{"compound": "amorphous multicomponent oxide with In, Ga and Zn cations in a mole ratio of 1:3:6", "system": "O atom (bonded to 2 Ga and 2 Zn; to 2 Ga and 1 Zn without the defect; 3.98 Å from the defect) at an O vacancy holding two H (charge +2; as one H on metal and a hydroxyl; the missing O was bonded to 2 Ga and 1 Zn; nearest metals Ga at 1.8 Å, Ga at 1.9 Å, Zn at 2.6 Å, Zn at 3.2 Å and Ga at 3.4 Å)", "method": "HSE06 on r2SCAN geometries", "remark": "such values missed their lab check; a learned potential made the glass", "¹⁷O quadrupolar coupling constant C_Q [MHz]": 4.29}